CaN2Ta (Fd-3m) was studied in DFT (r2SCAN), where its mass density equals 8.63 g/cc, its signed distance to the hull of all other phases (positive above) equals 31 meV atom⁻¹, its cohesive energy of the solid equals 6.30 eV atom⁻¹ and its density of states at the Fermi level equals 0.22 per eV per atom.
InSe3Tl3 (P-1) was studied in r2SCAN+rVV10, where its mass density equals 7.64 g/cc, its signed distance to the hull of all other phases (positive above) equals 18 meV atom⁻¹ and its cohesive energy of the solid equals 3.09 eV atom⁻¹.
Within r2SCAN+rVV10, ordered Sn0.375Ge0.5Si0.125 (P-43m) is found to have a mass density of 5.31 g/cc, a signed distance to the hull of all other phases (positive above) of 56 meV atom⁻¹ and a cohesive energy of the solid of 3.88 eV atom⁻¹.
TlAlO2 (R32) was studied in r2SCAN+rVV10, where its mass density equals 7.47 g/cc, its signed distance to the hull of all other phases (positive above) equals -3 meV atom⁻¹ and its cohesive energy of the solid equals 5.30 eV atom⁻¹.
AlGa2Nb (I4/mmm) was studied in DFT (r2SCAN), where its mass density equals 6.93 g/cc, its signed distance to the hull of all other phases (positive above) equals 51 meV atom⁻¹, its cohesive energy of the solid equals 4.30 eV atom⁻¹ and its density of states at the Fermi level equals 0.14 per eV per atom.
Within DFT (r2SCAN), ordered Sc0.5Ga0.5N (Pna2_1) is found to have a mass density of 4.64 g/cc, a signed distance to the hull of all other phases (positive above) of 188 meV atom⁻¹ and a cohesive energy of the solid of 5.34 eV atom⁻¹.
Zr6Al3BC7 (R3m) was studied in DFT (r2SCAN), where its mass density equals 5.51 g/cc, its signed distance to the hull of all other phases (positive above) equals 142 meV atom⁻¹, its cohesive energy of the solid equals 6.82 eV atom⁻¹ and its density of states at the Fermi level equals 0.13 per eV per atom.
RbMoSbO6 (P41) was studied in DFT (r2SCAN), where its mass density equals 4.88 g/cc, its signed distance to the hull of all other phases (positive above) equals 21 meV atom⁻¹ and its cohesive energy of the solid equals 4.83 eV atom⁻¹.
2H-Te2W was studied in r2SCAN+rVV10, where its mass density equals 9.46 g/cc and its cohesive energy of the solid equals 4.55 eV atom⁻¹. In experiments on Te2W (Pmn21), the density is 9.4 g/cm³.
Within DFT (r2SCAN), Au3Rb3Zn4 (P-3m1) is found to have a mass density of 6.22 g/cc, a cohesive energy of the solid of 2.06 eV atom⁻¹ and a density of states at the Fermi level of 0.273 per eV per atom.
O8Pt3Zn2 (R3m) was studied in DFT (r2SCAN), where its mass density equals 8.69 g/cc, its signed distance to the hull of all other phases (positive above) equals 69 meV atom⁻¹ and its cohesive energy of the solid equals 4.17 eV atom⁻¹.
Within r2SCAN+rVV10, Br5Cs3TeZr (Cmmm) is found to have a mass density of 4.13 g/cc, a signed distance to the hull of all other phases (positive above) of 70 meV atom⁻¹ and a cohesive energy of the solid of 3.60 eV atom⁻¹.
S3SbSc (P2_1/m) was studied in r2SCAN+rVV10, where its mass density equals 3.42 g/cc and its cohesive energy of the solid equals 4.46 eV atom⁻¹.
Within DFT (r2SCAN), O5Si2Tl2 (Fm-3m) is found to have a mass density of 4.83 g/cc, a signed distance to the hull of all other phases (positive above) of -6 meV atom⁻¹ and a cohesive energy of the solid of 5.40 eV atom⁻¹.
Within DFT (r2SCAN), Y2PaRu2 (C2/c) is found to have a mass density of 8.82 g/cc, a signed distance to the hull of all other phases (positive above) of 34 meV atom⁻¹, a cohesive energy of the solid of 5.95 eV atom⁻¹ and a density of states at the Fermi level of 1.06 per eV per atom.
Ag2HgSiTe4 (I-42m) was studied in r2SCAN+rVV10, where its mass density equals 6.40 g/cc, its signed distance to the hull of all other phases (positive above) equals 15 meV atom⁻¹ and its cohesive energy of the solid equals 2.84 eV atom⁻¹.
Within DFT (r2SCAN), CaCdO2 (P4/mmm) is found to have a mass density of 5.74 g/cc and a cohesive energy of the solid of 4.46 eV atom⁻¹.
langbeinite K2Ni2O12S3 was studied in r2SCAN+U, where its mass density equals 3.36 g/cc and its signed distance to the hull of all other phases (positive above) equals -7 meV atom⁻¹.
Within DFT (r2SCAN), F2Gd2O4TeY2 (I4/mmm) is found to have a mass density of 6.72 g/cc, a signed distance to the hull of all other phases (positive above) of 15 meV atom⁻¹ and a cohesive energy of the solid of 6.61 eV atom⁻¹.
Within DFT (r2SCAN), B8Hf3Mg (P6/mmm) is found to have a mass density of 9.11 g/cc, a signed distance to the hull of all other phases (positive above) of 21 meV atom⁻¹, a cohesive energy of the solid of 6.70 eV atom⁻¹ and a density of states at the Fermi level of 0.12 per eV per atom.
Bi4NiTe3 (R3m) was studied in r2SCAN+rVV10, where its mass density equals 8.75 g/cc, its signed distance to the hull of all other phases (positive above) equals 136 meV atom⁻¹, its cohesive energy of the solid equals 2.87 eV atom⁻¹ and its density of states at the Fermi level equals 0.035 per eV per atom.
Within DFT (r2SCAN), Ca3F2Nb2O8Ta2 (P2_1/m) is found to have a mass density of 6.46 g/cc, a signed distance to the hull of all other phases (positive above) of 21 meV atom⁻¹ and a cohesive energy of the solid of 6.65 eV atom⁻¹.
Within DFT (r2SCAN), Ge2Os (C2/m) is found to have a mass density of 11.83 g/cc, a signed distance to the hull of all other phases (positive above) of -11 meV atom⁻¹, a cohesive energy of the solid of 5.35 eV atom⁻¹ and a density of states at the Fermi level of 0.091 per eV per atom. As measured, it has a density of 11.1 g/cm³ (monoclinic, pycnometric).
Within DFT (PBEsol), LaRu2Ga2B (P4/mmm) is found to have a mass density of 8.42 g/cc, a signed distance to the hull of all other phases (positive above) of -94 meV atom⁻¹ and a density of states at the Fermi level of 0.26 per eV per atom.
Within DFT (r2SCAN), Co5Ni7 (Cmmm) is found to have a mass density of 9.24 g/cc, a signed distance to the hull of all other phases (positive above) of 19 meV atom⁻¹, a cohesive energy of the solid of 4.66 eV atom⁻¹ and a density of states at the Fermi level of 0.79 per eV per atom.
Within DFT (PBEsol), NiSnTc6 (P-6m2) is found to have a mass density of 11.18 g/cc, a signed distance to the hull of all other phases (positive above) of 182 meV atom⁻¹ and a density of states at the Fermi level of 0.99 per eV per atom.
Zr2CoNiGeSb (I212121) was studied in DFT (r2SCAN), where its mass density equals 7.71 g/cc, its signed distance to the hull of all other phases (positive above) equals 25 meV atom⁻¹ and its cohesive energy of the solid equals 5.32 eV atom⁻¹.
BiS6Ta3 (P6_322) was studied in DFT (r2SCAN), where its mass density equals 7.55 g/cc, its cohesive energy of the solid equals 5.47 eV atom⁻¹ and its density of states at the Fermi level equals 0.031 per eV per atom.
C3Cr4N (P-6m2) was studied in DFT (r2SCAN), where its mass density equals 6.62 g/cc, its signed distance to the hull of all other phases (positive above) equals 105 meV atom⁻¹, its cohesive energy of the solid equals 5.31 eV atom⁻¹ and its density of states at the Fermi level equals 0.28 per eV per atom.
Within DFT (r2SCAN), TiCuB (Cmcm) is found to have a mass density of 6.27 g/cc, a cohesive energy of the solid of 5.56 eV atom⁻¹ and a density of states at the Fermi level of 0.333 per eV per atom.
Within DFT (r2SCAN), Ga2GeO5 (C2/m) is found to have a mass density of 5.23 g/cc and a signed distance to the hull of all other phases (positive above) of 30 meV atom⁻¹. When Ga2GeO5 (Pnnm) is measured, the density is 4.98 g/cm³.
ErHg2 (P6/mmm) was studied in DFT (r2SCAN), where its mass density equals 13.60 g/cc, its signed distance to the hull of all other phases (positive above) equals 22 meV atom⁻¹ and its density of states at the Fermi level equals 0.54 per eV per atom.